Calculated properties

With RS-DDH, we obtain for ordered LiNaSe₀.₅Te₀.₅ in P4mm a computed band-gap energy of 2.57 eV.

With BEEF-vdW, we obtain for ordered TaVSi₂Sb₀.₅P₁.₅ in I4mm a computed band-gap energy of 0.00 eV.